Calculated properties

| compound | system | theory | remark | result |
|---|---|---|---|---|
| Si substituting for Sc at the coincidence interface of Al3Sc(111) with Ti(0001) | one solute atom per 0.87 nm², matched at 1:4 surface cells, rotated by 0°, Ti strained by -1.6% and -1.6% | r2SCAN meta-GGA | this method missed its lab check; an idealized interface, with no sites tried inside the Ti; the conductor would break within itself first | change in Griffith work of interfacial separation per solute atom (Rice-Wang, negative if embrittling), solute on the Al3Sc fracture surface 1.03 eV; W_sep(segregated) − W_sep(clean) per unit area, solute on the Al3Sc fracture surface 0.19 J/m^2 |
| B in place of Si at the Σ = 5 (310) symmetric tilt grain boundary (tilt axis [001]) in fluorite CoSi2 | one solute per 0.89 nm² of boundary area | DFT (PBEsol) | not checked against measurements; the fracture surfaces are metastable | Rice-Wang strengthening energy per solute atom (positive = strengthening, negative = embrittling), solute left at its as-cleaved site 0.97 eV |
| Si at the Σ17 (530)[001] symmetric tilt grain boundary in bcc Mo | one solute atom per 0.87 nm² | r2SCAN meta-GGA | only its sign was checked against measurements | ΔW_sep per solute atom (Rice-Wang), solute at the most stable site of either fracture surface, negative for embrittlement -1.12 eV; ΔW_sep (solute at its lowest-energy fracture-surface site) -0.21 J/m^2 |
| S solute at the fcc Ir Σ5 (001) twist grain boundary | one solute per 0.74 nm² of boundary area | RPBE | only its sign in r2SCAN was checked against measurements | Rice-Wang strengthening energy per solute atom (positive = strengthening, negative = embrittling), solute left at its as-cleaved site -2.93 eV |
| interstitial H at the coincidence interface of B20 CoSi(001) with Ti(0001) | areal solute density 1/1.15 nm⁻², commensurate 6:15 surface cells, θ = 0°, ε(Ti) = 3.4%, -0.5% | DFT (PBEsol) | the same calculation in r2SCAN missed its lab check; an idealized interface, with no sites tried inside the Ti; the partner has distorted; the interface was relaxed in a higher electronic state; the conductor would break within itself first | change in Griffith work of interfacial separation per solute atom (Rice-Wang, negative if embrittling), solute on the CoSi fracture surface 0.51 eV |
| H solute atom at the [1-10]-axis Σ11 symmetric tilt CSL boundary on the (113) plane of fcc Cu | one solute per 0.85 nm² of boundary area | r2SCAN meta-GGA | only its sign was checked against measurements | Rice-Wang strengthening energy per solute atom (positive = strengthening, negative = embrittling), solute left at its as-cleaved site -0.67 eV; segregation-induced change in ideal work of fracture per unit area, solute staying at its as-cleaved site -0.13 J/m^2 |
| B substituting for Si at the coincidence interface of B20 CoSi(001) with Ta-terminated WC-type TaN(0001) | one solute per 1.54 nm² of interface, lattice-matched at 8:21 surface cells with a 0° twist, mismatch strain of -0.5% and -1.5% taken up by TaN | DFT (PBEsol) | the same calculation in r2SCAN missed its lab check; an idealized interface, with no sites tried inside the TaN; the interface was relaxed in a higher electronic state; the conductor would break within itself first | change in Griffith work of interfacial separation per solute atom (Rice-Wang, negative if embrittling), solute on the TaN fracture surface 2.88 eV |
| interstitial C at the Σ5 (310)[001] symmetric tilt grain boundary in NiAl with the CsCl structure | one solute per 0.78 nm² of boundary area | RPBE | not checked against measurements | ΔW_sep per solute atom (Rice-Wang), solute at the most stable site of either fracture surface, negative for embrittlement -0.63 eV |
| P substituting for Si at the (114)[1-10] symmetric tilt grain boundary in C11b MoSi2 | one solute atom per 0.81 nm² | r2SCAN meta-GGA | not checked against measurements; the host has moments that may be an artifact; the fracture surfaces are metastable | ΔW_sep per solute atom (Rice-Wang), solute at the most stable site of either fracture surface, negative for embrittlement -0.49 eV; ΔW_sep (solute at its lowest-energy fracture-surface site) -0.10 J/m^2; segregation energy at the free surface for the solute in its preferred site on either fracture surface, zero at a substitutional site in bulk MoSi2 (negative = segregates) -0.93 eV |
| O at the (11-21)[1-100] symmetric tilt grain boundary in hcp Ti | one solute atom per 0.74 nm² | RPBE | only its sign in r2SCAN was checked against measurements; the host has moments that may be an artifact | ΔW_sep per solute atom (Rice-Wang), solute at the most stable site of either fracture surface, negative for embrittlement -0.28 eV |
| Mn solute atom at the [1-10]-axis Σ11 symmetric tilt CSL boundary on the (113) plane of fcc Rh | one solute per 0.84 nm² of boundary area | RPBE | only its sign in r2SCAN was checked against measurements | ΔW_sep per solute atom (Rice-Wang), solute at the most stable site of either fracture surface, negative for embrittlement -0.06 eV |
| interstitial fluorine at the coincidence boundary between RuAl(110) and the Ti-terminated TiN(111) surface | one solute per 1.64 nm² of interface, lattice-matched at 13:21 surface cells with a 11.3° twist, mismatch strain of 1.7% and -1.2% taken up by TiN | r2SCAN meta-GGA | this method missed its lab check; an idealized interface, with no sites tried inside the TiN; the conductor would break within itself first | change in Griffith work of interfacial separation per solute atom (Rice-Wang, negative if embrittling), solute on the RuAl fracture surface -1.43 eV; W_sep(segregated) − W_sep(clean) per unit area, solute on the RuAl fracture surface -0.14 J/m^2 |
| N at the coincidence interface of Ru(0001) with N-terminated TiN(111) | one solute atom per 1.01 nm², matched at 16:13 surface cells, rotated by 13.9°, TiN strained by 0.3% and 0.3% | RPBE | the same calculation in r2SCAN missed its lab check; an idealized interface, with no sites tried inside the TiN | change in Griffith work of interfacial separation per solute atom (Rice-Wang, negative if embrittling), solute on the TiN fracture surface -1.08 eV |
| F interstitial at the coincidence-lattice interface between tetragonal MoSi2(110) and Si-terminated 3C-SiC(111) | one solute per 0.71 nm² of interface, lattice-matched at 4:9 surface cells with a 0.1° twist, mismatch strain of -2% and -2.3% taken up by SiC | RPBE | the same calculation in r2SCAN missed its lab check; an idealized interface, with no sites tried inside the SiC; includes a transfer of charge that parted faces wouldn't have | change in Griffith work of interfacial separation per solute atom (Rice-Wang, negative if embrittling), solute on the SiC fracture surface -3.65 eV |
| H at the coincidence interface of Mo(110) with Al-terminated α-Al2O3(0001) | one solute atom per 0.77 nm², matched at 11:4 surface cells, rotated by 7.1°, Al2O3 strained by 2.4% and -3.9% | RPBE | the same calculation in r2SCAN missed its lab check; an idealized interface, with no sites tried inside the Al2O3; the cell's two interfaces act on each other across the thin layer | free-surface minus interface segregation energy per solute atom (Rice-Wang, negative = embrittling), with the solute on the Mo fracture surface -0.25 eV |
| S substituting for Ru at the coincidence interface of RuAl(110) with Ti(0001) | one solute atom per 1.26 nm², matched at 10:18 surface cells, rotated by 5.3°, Ti strained by -2.2% and -4.2% | RPBE | the same calculation in r2SCAN missed its lab check; an idealized interface, with no sites tried inside the Ti; the conductor would break within itself first | free-surface minus interface segregation energy per solute atom (Rice-Wang, negative = embrittling), with the solute on the Ti fracture surface -3.22 eV |
| H-doped (11-21)[1-100] symmetric tilt GB in hcp Ru | one solute per 0.84 nm² of boundary area | RPBE | only its sign in r2SCAN was checked against measurements | ΔW_sep per solute atom (Rice-Wang), solute at the most stable site of either fracture surface, negative for embrittlement -0.94 eV |
| B at the Mo/TaN coincidence phase boundary, (110) plane of Mo against the Ta-terminated (0001) plane of WC-type TaN | one solute per 1.05 nm² of interface, lattice-matched at 15:14 surface cells with a 0.4° twist, mismatch strain of 1.4% and -0.7% taken up by TaN | r2SCAN meta-GGA | this method missed its lab check; an idealized interface, with no sites tried inside the TaN; the host has moments that may be an artifact | free-surface minus interface segregation energy per solute atom (Rice-Wang, negative = embrittling), with the solute on the Mo fracture surface 0.25 eV; change in work of separation per unit area (solute on the Mo fracture surface) 0.04 J/m^2 |
| Cl substituting for Al at the coincidence interface of Al-terminated θ-CuAl2(001) with Ti(0001) | areal solute density 1/1.08 nm⁻², commensurate 3:15 surface cells, θ = 15°, ε(Ti) = 0.1%, -3.6% | r2SCAN meta-GGA | this method missed its lab check; an idealized interface, with no sites tried inside the Ti; the partner has distorted; the host has moments that may be an artifact; the interface was relaxed in a higher electronic state; the conductor would break within itself first | free-surface minus interface segregation energy per solute atom (Rice-Wang, negative = embrittling), with the solute on the Ti fracture surface -2.52 eV; change in work of separation per unit area (solute on the Ti fracture surface) -0.37 J/m^2 |
| interfacial C in the Ir(111)/N-TiN(111) coincidence interface (N-terminated TiN) | one solute per 1.02 nm² of interface, lattice-matched at 16:13 surface cells with a 13.9° twist, mismatch strain of 0.8% and 0.8% taken up by TiN | DFT (PBEsol) | the same calculation in r2SCAN missed its lab check; an idealized interface, with no sites tried inside the TiN | free-surface minus interface segregation energy per solute atom (Rice-Wang, negative = embrittling), with the solute on the Ir fracture surface -1.00 eV |
| S-segregated Cu(111)/Ti(0001) coincidence interface | areal solute density 1/0.66 nm⁻², commensurate 4:3 surface cells, θ = 30°, ε(Ti) = -0.6%, -0.6% | DFT (PBEsol) | the same calculation in r2SCAN missed its lab check; an idealized interface, with no sites tried inside the Ti; the conductor would break within itself first | free-surface minus interface segregation energy per solute atom (Rice-Wang, negative = embrittling), with the solute on the Ti fracture surface -2.94 eV |
| Ti-for-Al substitution at the coincidence-site-lattice interface of Al3Sc(111) with O-terminated α-quartz SiO2(0001) | one solute per 0.87 nm² of interface, lattice-matched at 3:4 surface cells with a 30° twist, mismatch strain of 1.7% and 1.7% taken up by SiO2 | RPBE | the same calculation in r2SCAN missed its lab check; an idealized interface, with no sites tried inside the SiO2; the partner has distorted; a lower structure may exist; the conductor would break within itself first; the fracture surfaces are metastable; the bare oxygen-rich face may have a lower form | change in Griffith work of interfacial separation per solute atom (Rice-Wang, negative if embrittling), solute on the Al3Sc fracture surface 0.29 eV |
| As substituting for Si at the coincidence interface of C54 TiSi2(001) with Ru(0001) | 0.79 nm² of interface per impurity atom, 1:3 surface cell coincidence, in-plane misorientation 29.9°, Ru slab strained by 2% and 1.4%, a axis shortest and c axis longest | RPBE | the same calculation in r2SCAN missed its lab check; an idealized interface, with no sites tried inside the Ru; the conductor would break within itself first | change in Griffith work of interfacial separation per solute atom (Rice-Wang, negative if embrittling), solute on the TiSi2 fracture surface -0.65 eV |
| Al substituting for Si at the (113) twin boundary in C54 TiSi2 | one solute atom per 0.72 nm², with a the shortest axis and c the longest | DFT (PBEsol) | not checked against measurements; the fracture surfaces are metastable | ΔW_sep per solute atom (Rice-Wang), solute at the most stable site of either fracture surface, negative for embrittlement 0.09 eV |
| Sc-site S at the [001] symmetric tilt Σ5 (310) boundary in the L1₂ intermetallic Al3Sc | one solute per 1.06 nm² of boundary area | DFT (PBEsol) | not checked against measurements | Rice-Wang strengthening energy per solute atom (positive = strengthening, negative = embrittling), solute left at its as-cleaved site -1.02 eV |
| Al on the Ni site at the (110) twin boundary in MnP-type NiSi | one solute per 0.68 nm² of boundary area | r2SCAN meta-GGA | not checked against measurements; the fracture surfaces are metastable; a lower, rearranged form isn't counted | ΔW_sep per solute atom (Rice-Wang), solute at the most stable site of either fracture surface, negative for embrittlement -1.71 eV; ΔW_sep (solute at its lowest-energy fracture-surface site) -0.40 J/m^2; segregation energy at the free surface for the solute in its preferred site on either fracture surface, zero at a substitutional site in bulk NiSi (negative = segregates) -2.37 eV |
| interstitial O at the metastable form of the Σ5 (310)[001] symmetric tilt grain boundary in θ-CuAl2 | one solute per 0.91 nm² of boundary area | RPBE | not checked against measurements; a lower structure may exist | Rice-Wang strengthening energy per solute atom (positive = strengthening, negative = embrittling), solute left at its as-cleaved site -0.14 eV |
| Zr at the coincidence interface of Cu(111) with Ru(0001) | one solute atom per 0.72 nm², matched at 13:12 surface cells, rotated by 16.1°, Ru strained by -2.7% and -2.7% | DFT (PBEsol) | the same calculation in r2SCAN missed its lab check; an idealized interface, with no sites tried inside the Ru; the conductor would break within itself first | free-surface minus interface segregation energy per solute atom (Rice-Wang, negative = embrittling), with the solute on the Cu fracture surface 0.78 eV |
| interfacial W at coincident Ru(0001)/TaN(0001) (WC type, N-terminated) | one solute per 1.01 nm² of interface, lattice-matched at 16:13 surface cells with a 13.9° twist, mismatch strain of 2.2% and 2.2% taken up by TaN | RPBE | the same calculation in r2SCAN missed its lab check; an idealized interface, with no sites tried inside the TaN; the fracture surfaces are metastable | change in Griffith work of interfacial separation per solute atom (Rice-Wang, negative if embrittling), solute on the TaN fracture surface 0.77 eV |
| F impurity at the Sigma 3 (111) symmetric tilt boundary about [1-10] in bcc W | one solute per 0.70 nm² of boundary area | r2SCAN meta-GGA | only its sign was checked against measurements | Rice-Wang strengthening energy per solute atom (positive = strengthening, negative = embrittling), solute left at its as-cleaved site -3.43 eV; segregation-induced change in ideal work of fracture per unit area, solute staying at its as-cleaved site -0.79 J/m^2 |